{"compound": "monoclinic As3PTe6", "space_group": "Cm", "method": "r2SCAN+D3(BJ)", "remark": "doubtful: the gap is so narrow that the bands may be inverted", "mean electron mass [m_e]": 0.08}
{"compound": "tetragonal Mo4Sc3 (100)", "space_group": "I4/mmm", "system": "6.3 Å film", "method": "BEEF-vdW", "density of states within about 0.2 eV of the Fermi level [states/eV per atom]": 1.703}
{"compound": "GaNi3Mn", "system": "film with its surfaces parallel to the (110) planes, about 8 Å thick (on the ordered crystal's own axes), with Au for the outermost Ni", "method": "HISS", "theoretical band gap [eV]": 0.00}
{"compound": "tetragonal NbHf2CN2 (100)", "space_group": "I4mm", "system": "9.5 Å film", "method": "hybrid DFT (HSE06)", "remark": "doubtful: it includes the strain energy of another functional's geometry", "surface energy [J/m2]": 3.01}
{"compound": "Al2Cr", "system": "film with its surfaces parallel to the (001) planes, about 12 Å thick, with Mg for the outermost Al", "method": "PBEsol+DMFT", "largest lasting moment of a d shell in the paramagnet [μB]": 3.524, "largest instantaneous moment of a d shell [μB]": 3.724}
{"compound": "ScFe6Sn6", "space_group": "P6/mmm", "method": "DFT-PBEsol", "density of states within about 0.4 eV of the Fermi level [states/eV per atom]": 0.834, "spin polarisation near the Fermi level [%]": -29.35, "largest spin moment on one atom [μB]": 2.106}
{"compound": "CsRbHCl", "space_group": "R3m", "system": "(11-20) surface, 9.1 Å film", "method": "hybrid DFT (HSE06)", "surface energy [J/m2]": 0.19}
{"compound": "SrSiAs2O8", "space_group": "C2/m", "system": "(100) surface, 11.8 Å film", "method": "vdW-DF3-opt1", "work function [eV]": 7.39}
{"compound": "monoclinic Al2K2O3F2", "space_group": "C2/m", "system": "P substitutional on O (4-fold site), 1 in 12", "method": "HSE03", "remark": "doubtful", "theoretical widest gap near the Fermi level [eV]": 2.070}
{"compound": "hexagonal Al3Ir2La", "space_group": "P6/mmm", "system": "neutral interstitial Al, 36-atom cell, from the pure elements", "method": "vdW-DF", "remark": "doubtful: it includes the strain energy of another functional's geometry", "defect formation energy [eV]": 3.47}
{"compound": "tetragonal AlLaCa2N", "space_group": "P4/mmm", "system": "neutral missing Al atom, 30-atom cell", "method": "DFT (r2SCAN)", "mean outward shift of the defect site's first shell of neighbours [Å]": 0.077, "largest shift of a host atom [Å]": 0.108}
{"compound": "Bi3CuGeSe7", "space_group": "P63", "method": "DFT (r2SCAN)", "energy of formation [eV/atom]": -0.34}
{"compound": "cubic ReU3O12", "space_group": "Im-3m", "method": "DFT (r2SCAN)", "net moment [μB/atom]": 0.06}
{"compound": "Mn3Pt", "space_group": "Pm-3m", "system": "(111) surface, 6.2 Å film", "method": "DFT-PBEsol", "remark": "doubtful", "work function [eV]": 5.04}
{"compound": "tetragonal ordered In0.5Ga0.5S", "space_group": "I4/mcm", "system": "neutral missing Ga atom, 32-atom cell", "method": "hybrid DFT (HSE06)", "density of states within about 0.4 eV of the Fermi level [states/eV per atom]": 0.264}
{"compound": "VCr4Al", "space_group": "P4/mmm", "method": "DFT-PBEsol", "lattice constant a [Å]": 2.881, "lattice constant c [Å]": 8.700, "density [g/cm³]": 6.576, "mean distance to the nearest neighbour [Å]": 2.450, "shortest distance between two atoms [Å]": 2.397}